Simulation summary

## adsorbate-free Ir(111), C atom (in C7H9Ru; bonded to H, 2 C and Ru; one of 4 alike) of the adsorbed product of the step Ru(EtCp)2 → Ru(EtCp)* + EtCp*, adsorption density 0.98 nm⁻²
r2SCAN on r2SCAN+rVV10 geometries results
remark: the product may have lower forms
Bader atomic charge q(C) in the electronic ground state: -0.15 e
Q_Bader of C (final state, incl. core-hole charge): -1.23 e
Bader electrons gained by the adsorbate upon core-hole creation (overestimates the charge transfer): 0.87
max–min spread in initial-state C 1s chemical shifts among like atoms: 0.06 eV

## alpha-aluminum(III) oxide, C–Ge defect pair (C_Al–Ge_Al), charge 0, atom: C with 3 O at 1.50 to 1.51 Å and 1 Al at 2.10 Å, part of the defect
r2SCAN results
ground-state q_Bader(C): 0.81 e